First-principles data

## Ni4Y2GeP3 [P4mm, no. 99]
DFT (r2SCAN) results
mean interband ε″ (800–2500 nm): 23